First-principles data

* W(110) (clean surface), reaction HfI4 → HfI3* + I* at a full inhibitor layer of (dimethylamino)trimethylsilane (bound by SiMe3(NMe2) → SiC5H14N* + ½ H2; 2.0 per nm²), surface cell area 1.48 nm²: r2SCAN+rVV10 (remark: the inhibitors move aside, over an unknown barrier) reacting Hf–I bond distance at the saddle point 4.07 Å, reacting Hf–W bond distance at the saddle point 4.21 Å, reacting I–W bond distance at the saddle point 3.45 Å